compound, space group, theory, C13 [GPa], C33 [GPa], C44 [GPa], Poisson's ratio (Voigt–Reuss–Hill average), longitudinal acoustic velocity (polycrystalline average) [km/s], polycrystalline transverse sound velocity [km/s]
Pb2SrTe3, P-3m1, rVV10+SOC, 29.55, 54.83, 33.32, 0.265, 3.130, 1.771
Ca3SeTe2, P-3m1, PBEsol, 29.94, 71.92, 35.58, 0.237, 4.335, 2.545